Simulation summary

Ti2Se3Te (P3m1), +1% biaxial strain in the (0001) plane by PBE+D3(BJ) -> strain perpendicular to the (0001) plane -0.790 %
trigonal Mg3P2 (magnesium phosphide) (P-3m1), +1% biaxial strain in the (0001) plane by GGA-PBEsol -> strain perpendicular to the (0001) plane -0.645 %